VCo2Ga3 (P4/mmm), silicon atom occupying a gallium lattice site (Si_Ga) (13-fold site), 1 in 12 / GGA-PBEsol / substitution energy -0.46 eV
wurtzite gallium monoarsenide, tellurium atom occupying a gallium lattice site (Te_Ga), 1 in 18 / r²SCAN / total spin moment m_s of the cell 1 Bohr magnetons / maximum local spin moment 0.245 Bohr magnetons
scheelite-type calcium wolframate, magnesium atom occupying a tungsten lattice site (Mg_W), 1 in 8 / LDA / total spin moment m_s of the cell 3.996 Bohr magnetons / maximum local spin moment 0.658 Bohr magnetons
Hf2ZrVN4 (11-20) (R3m), 4.7 Å film / GGA-PBEsol / vacuum work function 3.46 eV